rSCAN run on O6Se2Si(010) surface (P21/c), 6.5 Å thick finished: VBM depth below vacuum = 7.4 eV